Simulation summary

the third transition state in the aqueous cleavage of the Ge-O bond of Ge(OH)F2-OSiH3 (a cluster model of SiGe's oxide) by F⁻, 3 further explicit waters, etchant at 1 mol/L, associative path; at this point: Ge-F forms and H transfer by ωB97M-V/SMD//B3LYP-D4 -> Ge-O Wiberg bond order (bond to the leaving group) 0.61, IAO-derived charge of the germanium center 1.76 e, partial charge on the leaving oxygen from intrinsic atomic orbital analysis -1.02 e, Wiberg index for the partially formed Ge-F bond 0.22
second transition state in the aqueous cleavage of the Ge-O bond of Ge(GeH3)(OH)2-OGeH3 (a cluster model of germanium's native oxide) by H2O2 (keeping its O-O bond), 3 further explicit waters, etchant at 1 mol/L, associative path; at this point: H transfer by ωB97M-V/SMD//B3LYP-D4 -> Ge-O Wiberg bond order (bond to the leaving group) 0.59, IAO-derived charge of the germanium center 1.32 e, partial charge on the leaving oxygen from intrinsic atomic orbital analysis -0.83 e
GeF₃-OSi(OH)₃ cluster (model of a silicate of Ge) at the second transition state of aqueous Ge-O cleavage by HCl, 3 further explicit waters, etchant at 1 mol/L, its parts already together, associative path; at this point: Ge-O forms by ωB97M-V/SMD//B3LYP-D4 -> Ge-O Wiberg bond order (bond to the leaving group) 0.66, IAO-derived charge of the germanium center 1.69 e, partial charge on the leaving oxygen from intrinsic atomic orbital analysis -0.98 e, Wiberg index for the partially formed Ge-O bond 0.10
solute Ge(OH)F₂-OSiH₃ in liquid H2O, bond at the dash intact, prior to any attack by ωB97M-V/SMD//B3LYP-D4 -> Ge-O Wiberg bond order (bond to the leaving group) 0.81, IAO-derived charge of the germanium center 1.94 e, partial charge on the leaving oxygen from intrinsic atomic orbital analysis -0.97 e, highest occupied orbital eigenvalue ε_H -11.454 eV, lowest unoccupied MO energy (orbital may be spatially diffuse) 0.320 eV
intermediate in the aqueous cleavage of the Ge-O bond of GeH2(GeH3)-OH (a cluster model of germanium) by water, 3 further explicit waters, in pure water, associative path; at this point: adduct by ωB97M-V/SMD//B3LYP-D4 -> Ge-O Wiberg bond order (bond to the leaving group) 0.34, IAO-derived charge of the germanium center 0.64 e, partial charge on the leaving oxygen from intrinsic atomic orbital analysis -0.72 e
fourth transition state in the aqueous cleavage of the Ge-O bond of Ge(OH)F2-OSiH3 (a cluster model of SiGe's oxide) by H2O2 (keeping its O-O bond), 3 further explicit waters, etchant at 1 mol/L, associative path; at this point: H transfer by ωB97M-V/SMD//B3LYP-D4 -> Ge-O Wiberg bond order (bond to the leaving group) 0.47, IAO-derived charge of the germanium center 1.76 e, partial charge on the leaving oxygen from intrinsic atomic orbital analysis -0.88 e
fourth transition state in the aqueous cleavage of the Ge-O bond of GeF3-OSi(OH)3 (a cluster model of a silicate of Ge) by acid hydrolysis with H3O⁺, 3 further explicit waters, etchant at 1 mol/L, associative path; at this point: Ge-O breaks and 2 H transfers by ωB97M-V/SMD//B3LYP-D4 -> Ge-O Wiberg bond order (bond to the leaving group) 0.05, IAO-derived charge of the germanium center 1.88 e, partial charge on the leaving oxygen from intrinsic atomic orbital analysis -0.88 e
third intermediate in the aqueous cleavage of the Ge-O bond of Ge(OH)3-OGe(OH)3 (a cluster model of GeO2) by acid hydrolysis with H3O⁺, 4 further explicit waters, etchant at 1 mol/L, associative path; at this point: adduct by ωB97M-V/SMD//B3LYP-D4 -> Ge-O Wiberg bond order (bond to the leaving group) 0.31, IAO-derived charge of the germanium center 1.75 e, partial charge on the leaving oxygen from intrinsic atomic orbital analysis -0.80 e
third transition state in the aqueous cleavage of the Ge-O bond of GeF3-OSi(OH)3 (a cluster model of a silicate of Ge) by water, 3 further explicit waters, in pure water, associative path; at this point: 2 H transfers by ωB97M-V/SMD//B3LYP-D4 -> Ge-O Wiberg bond order (bond to the leaving group) 0.44, IAO-derived charge of the germanium center 1.82 e, partial charge on the leaving oxygen from intrinsic atomic orbital analysis -0.90 e